First-principles data

crystal & space group & theory & result \\
\hline
Sn$_2$InY & P4/mmm, No. 123 & DFT (PBEsol) & volume 24.6 Å³ per atom \\
Cu2Pt4SiB2S10 & P2221 & Boltzmann equation in r2SCAN & share of the lattice thermal conductivity that is tunnelling between modes at 300 K by the Boltzmann equation in r2SCAN 1.86 %; ratio of the lattice thermal conductivity in r2SCAN at 300 K in the best direction to that in the worst 3.1; lattice thermal conductivity in r2SCAN at 300 K in the worst direction 5.89 W/(m K); mean width of the phonons, as a share of their frequency, in r2SCAN at 300 K 0.9 %; mean lattice thermal conductivity at 300 K by the Boltzmann equation in r2SCAN 14.27 W/(m K) \\
SnIBr & Pnma, No. 62 & Meep, on r2SCAN with the gap of HSE06 & wire-grid extinction ratio at 248 nm 38.5 dB; wire-grid transmittance at 248 nm 42 % \\
Ca3GeTe4 & R3m & r2SCAN+rVV10 & calculated band gap 1.26 eV \\